Calculated properties

Q: What does r²SCAN+rVV10 give for Re4AsS8Br2 (P-1)?
A: The total magnetic moment per atom is 0.00 μB per atom.

Q: What does r²SCAN+rVV10 give for AlSi$_{2}$P (R3m)?
A: The shear modulus is 58 GPa and the Young's modulus is 145 GPa.

Q: What does DFT-r2SCAN give for a (11$\bar{2}$0)-oriented NiTe surface (R3m) (spin polarization neglected)?
A: The E$_{surf}$ is 0.51 J/m2.

Task: estimate the DFT-HSE06 result for IrSCl (P6$_{3}$mc).
Answer: in-plane ⟨m$_{h}$*⟩ (HSE06) 1.47 m0

Task: estimate the DFT-HSE06 result for Ga4Al3Ge14P7 (Pmm2) (temperature: 300).
Answer: κ$_{ph}$ at 300 K along the most thermally conductive direction, from the BTE at the HSE06 level 33.63 W/(m K), mean phonon thermal conductivity κ$_{ph}$ at 300 K for isotopically pure material (Boltzmann transport, HSE06) 27.98 W/(m K), Γ$_{4ph}$/Γ$_{total}$ of heat-carrying modes (300 K, BTE, HSE06) 6.0 %, phonon mean free path at 50% cumulative lattice thermal conductivity at 300 K (BTE, HSE06) 447.0 nm, κ$_{L}$ along a at 300 K (HSE06, BTE) 33.63 W/(m K) and κ$_{lat}$ along the b axis at 300 K from the phonon Boltzmann equation in HSE06 19.98 W/(m K)

Q: What does DFT-PBEsol give for a (11$\bar{2}$0)-oriented Be$_{13}$Pd$_{2}$Li$_{3}$ surface (P$\bar{6}$m2)?
A: The E$_{surf}$ is 1.91 J/m2.

Q: What does r²SCAN+U give for FeCuSm$_{2}$O$_{6}$ (P2$_{1}$/c)?
A: The shear modulus is 82 GPa and the Young's modulus is 215 GPa.

Task: estimate the r²SCANh result for UInBa$_{2}$S$_{6}$ (P2$_{1}$/c).
Answer: computed lowest direct bandgap 2.18 eV, mass per unit volume 5.17 g/cm3 and decomposition energy (negative if stable) 12 meV per atom

Q: What does DFT-r2SCAN give for ZnCu$_{2}$SiTe$_{4}$ (I$\bar{4}$)?
A: The total magnetic moment per atom is 0.00 μB per atom.

Task: estimate the DFT-r2SCAN result for rock salt CeC.
Answer: mass per unit volume 7.21 g/cm3, decomposition energy (negative if stable) 123 meV per atom, cohesive energy 5.99 eV per atom and electronic density of states at the Fermi level N(E$_{F}$) 0.57 per eV per atom
Measurements on CeC (phase not stated) find a density of 7.483 g/cm³ (X-ray).

Q: What does strained cells' stresses (r²SCAN+rVV10) give for GeAsP (Pbam) (temperature: 900, bands: hse06, carriers: holes, doping: 19)?
A: The longitudinal elastic modulus (AMSET input) is 60 GPa.

Task: estimate the DFT-r2SCAN result for Gd3PtP3 (P63/mmc) (remark: the magnetic order is undecided).
Answer: max. atomic moment 7.03 Bohr magnetons, saturation magnetisation μ_0M_s 1.61 T, abs(P(E$_{F}$)) 31 % and lowest energy among non-FM spin configurations, referenced to FM 0.0 meV per magnetic atom

Q: What does strained cells' stresses (r²SCAN+rVV10) give for RhPt$_{3}$NaCs$_{2}$Te$_{6}$ (R$\bar{3}$m) (temperature: 300, bands: hse06, carriers: holes, doping: 19)?
A: The longitudinal elastic modulus (AMSET input) is 58 GPa.

Q: What does self-consistent phonons (a learned potential corrected by r²SCAN+rVV10, on DFT's structure as the potential relaxed it when warm) give for GeIrSe (P21/c) (temperature: 300)?
A: The minimum static SCPH frequency in the supercell at 300 K with a machine-learned potential corrected to r2SCAN is 52 cm^-1, the SCPH static frequency of the lowest cell-doubling phonon at 300 K with an r2SCAN-corrected MLIP is 52 cm^-1, the static SCPH frequency of the lowest zone-center optical mode at 300 K using an r2SCAN-corrected MLIP is 95 cm^-1, the anharmonicity score σ^A at 300 K from SCPH using an r2SCAN+rVV10-corrected MLIP is 0.14, the SCPH volume V at T = 300 K with an interatomic potential corrected to the r2SCAN level is 18.06 Å³ per atom and the F$_{vib}$(300 K, SCPH, r2SCAN-corrected MLIP) is -9.7 meV per atom.

Task: estimate the r²SCAN+rVV10 result for ZnAg$_{2}$SiTe$_{4}$ (I$\bar{4}$2m).
Answer: mean atomic volume 29.4 Å³ per atom

Q: What does DFT-r2SCAN give for Fe$_{3}$GePo$_{2}$ (P6$_{3}$/mmc)?
A: The mass per unit volume is 8.63 g/cm3, the decomposition energy (negative if stable) is 81 meV per atom, the cohesive energy is 3.68 eV per atom and the electronic density of states at the Fermi level N(E$_{F}$) is 0.43 per eV per atom.